First-principles data

Compound, System, Functional, Remark, Result
hydrolysis of the Si–Ge bond in the SiGe cluster model Si(OH)F2-GeH3 by H2O in aqueous solution, "3 further explicit waters, in pure water, associative path", ωB97M-V/SMD//B3LYP-D4, this method missed its lab check; ωB97M-V's barriers for Ge and SiGe are far above those from measured etch rates, ΔG‡ at 25 °C (maximum rise in G from the reactants or any prior minimum) 69.6 kJ mol⁻¹; base-10 logarithm of the per-bond Eyring rate (s⁻¹) in neat water at 25 °C 0.6
"Si nitride Si-N bond cleavage by HF2⁻ (SiF3-N(SiH3)2 cluster, aqueous phase)", "6 further explicit waters, etchant at 1 mol/L, an alternative to the lowest path found, associative path", r2SCAN-D4/SMD//B3LYP-D4, "this method missed its lab check; rough, as a constrained structure stands in for a saddle; ωB97M-V's Si-N barriers are far below those from measured etch rates", ΔG‡ at 25 °C (maximum rise in G from the reactants or any prior minimum) 39.2 kJ mol⁻¹
the aqueous cleavage of the Ge-Ge bond of Ge(GeH3)2(OH)-GeH3 (a cluster model of germanium) by NH2O⁻, "3 further explicit waters, etchant at 1 mol/L, associative path", r2SCAN-D4/SMD//B3LYP-D4, this method missed its lab check; ωB97M-V's barriers for Ge and SiGe are far above those from measured etch rates, ΔG‡ at 25 °C (maximum rise in G from the reactants or any prior minimum) 67.7 kJ mol⁻¹; decadic logarithm of the Eyring–Polanyi rate per bond in s⁻¹ at 25 °C with etchant at 1 mol dm⁻³ 0.9
aqueous cleavage of the Si-N bond of Si(SiH3)2(NH2)-NHSiH3 (a cluster model of silicon-rich nitride) by HF with H3O⁺, "3 further explicit waters, etchant at 1 mol/L, its parts already together, associative path", ωB97M-V/SMD//B3LYP-D4, "this method missed its lab check; probably overstates the barrier, as another protonated group would leave first; rough, as its top isn't a saddle; ωB97M-V's Si-N barriers are far below those from measured etch rates", ΔG‡ at 25 °C (maximum rise in G from the reactants or any prior minimum) 21.2 kJ mol⁻¹; log10 of the pseudo-first-order Eyring rate constant per bond in s⁻¹ at 25 °C and 1 mol/L preassociated etchant 9.1
acid hydrolysis of the Si–N bond in the SiCN cluster model Si(OH)3-N(CH3)SiH3 by aqueous H3O⁺, "3 further explicit waters, etchant at 1 mol/L, associative path", PBE0-D3(BJ)/SMD//B3LYP-D4, this method missed its lab check; ωB97M-V's Si-N barriers are far below those from measured etch rates, ΔG‡ at 25 °C (maximum rise in G from the reactants or any prior minimum) 34.7 kJ mol⁻¹; decadic logarithm of the Eyring–Polanyi rate per bond in s⁻¹ at 25 °C with etchant at 1 mol dm⁻³ 6.7
"the aqueous cleavage of the Zn-O bond of Zn(OH)(H2O)2-OSn(OH)3 (a cluster model of an oxide of In, Ga, Zn or Sn, such as IGZO or ITO) by HF", "3 further explicit waters, etchant at 1 mol/L, a path on which the metal first binds the new group", PBE0-D3(BJ)/SMD//B3LYP-D4, "this method missed its lab check; the metal has fewer neighbors than in many solids, so may react far more easily than its film; the metal may hold too few waters; ωB97M-V's barriers on metals are below measured ones; forms with a further bridge, which can be much lower, were left out", ΔG‡ at 25 °C (maximum rise in G from the reactants or any prior minimum) 33.2 kJ mol⁻¹; decadic logarithm of the Eyring–Polanyi rate per bond in s⁻¹ at 25 °C with etchant at 1 mol dm⁻³ 7.0
aqueous Si-N scission with OH⁻ as the etching species (SiF3-N(CH3)SiH3 cluster for SiCN), "3 further explicit waters, etchant at 1 mol/L, an alternative to the lowest path found, associative path", DLPNO-CCSD(T)/CBS//B3LYP-D4 plus ωB97M-V/SMD solvation, this method missed its lab check; ωB97M-V's Si-N barriers are far below those from measured etch rates, ΔG‡ at 25 °C (maximum rise in G from the reactants or any prior minimum) 53.7 kJ mol⁻¹
"Si nitride Si-N bond cleavage by OH⁻ (Si(OH)3-NHSiH3 cluster, aqueous phase)", "6 further explicit waters, etchant at 1 mol/L, an alternative to the lowest path found, associative path", r2SCAN-D4/SMD//B3LYP-D4, this method missed its lab check; ωB97M-V's Si-N barriers are far below those from measured etch rates, ΔG‡ at 25 °C (maximum rise in G from the reactants or any prior minimum) 62.1 kJ mol⁻¹
the aqueous oxidation of the Si-Si bond of SiH(SiH3)2-SiH3 (a cluster model of silicon) by H2O2, "1 further explicit water, etchant at 1 mol/L, an alternative to the lowest path found, one-step oxidation", LC-ωPBE-D3(BJ)/SMD//B3LYP-D4, this method missed its lab check, ΔG‡ at 25 °C (maximum rise in G from the reactants or any prior minimum) 164.4 kJ mol⁻¹
HF-induced splitting of Ti(OH)F2-OTi(OH)3 (TiO2 model cluster) at its Ti–O bond with H3O⁺ as co-reactant under aqueous conditions, "3 further explicit waters, etchant at 1 mol/L, its parts already together, an alternative to the lowest path found, a path on which the metal first binds the new group", r2SCAN-D4/SMD//B3LYP-D4, "this method missed its lab check; the metal has fewer neighbors than in many solids, so may react far more easily than its film; the metal may hold too few waters; ωB97M-V's barriers on metals are below measured ones; forms with a further bridge, which can be much lower, were left out", ΔG‡ at 25 °C (maximum rise in G from the reactants or any prior minimum) 68.9 kJ mol⁻¹
F⁻-mediated splitting of SiH2(GeH3)-GeH3 (SiGe model cluster) at its Si–Ge bond under aqueous conditions, "2 further explicit waters, etchant at 1 mol/L, an alternative to the lowest path found, associative path", LC-ωPBE-D3(BJ)/SMD//B3LYP-D4, "this method missed its lab check; rough, as a constrained structure stands in for a saddle; ωB97M-V's barriers for Ge and SiGe are far above those from measured etch rates", ΔG‡ at 25 °C (maximum rise in G from the reactants or any prior minimum) 83.5 kJ mol⁻¹
acetic acid-induced Si–O scission in Si(OSiH3)2F-OSiH3 (a cluster mimicking SiO2) in aqueous medium, "3 further explicit waters, etchant at 1 mol/L, an alternative to the lowest path found, associative path", ωB97M-V/C-PCM//B3LYP-D4, this method missed its lab check, ΔG‡ at 25 °C (maximum rise in G from the reactants or any prior minimum) 80.9 kJ mol⁻¹